Formula, Case, Method, Remark, "Mean ICOHP per Br–Ru bond, added Br with 2 Ru neighbours [eV]", "avg. Br-Ru bond order from ICOBI, added Br on 2 Ru"
"ruthenium (10-10) surface, bare before adsorption, with 4.4 × 10¹⁴ Br atoms/cm² adsorbed", 0.92 nm² cell, r2SCAN+rVV10, from a provisional projection; r2SCAN+rVV10's magnetism here may be an artefact, -2.35, 0.39